First-principles data

planar-constrained hexagonal h-AlN with 8.33% of the cations replaced by Lu, εxx = εyy = -3% referred to the wurtzite phase's (0001) plane, one SQS realization, Al44Lu4N48
functional: r²SCAN+rVV10
remark: not checked against measurements
energy difference from the wurtzite film, E − E_film(wurtzite): 661.7 meV per formula unit

bare Ru(0001), F atom (in F3W; bonded to W, and to Ru of the surface; one of 2 alike) of the adsorbed product of the step WF4* → WF3* + F* (earlier: WF6 dissociates at its bond to F, then the fragment gives F to the face), coverage 0.99 per nm²
functional: r²SCAN ΔSCF on r²SCAN+rVV10 geometries
remark: not checked against measurements; the product may have lower forms
chemical shift of the fluorine 1s binding energy relative to fluorine bonded to tungsten in WF6 vapour, corrected by adding the work function of the adsorbate-free surface: -4.24 eV
initial-state term of ΔEB(F 1s) relative to F attached to W in WF6 gas, after adding the work function Φ of the adsorbate-free surface: -1.19 eV
F 1s core-level shift minus its initial-state part, both relative to F bonded to W in gas-phase WF6 and with the adsorbate-free surface work function added: -3.05 eV